{"compound": "Pb2ZrSnO6", "space_group": "#25", "system": "-1% biaxial strain in the (001) plane", "method": "WC", "average electron effective mass [m_0]": 0.33}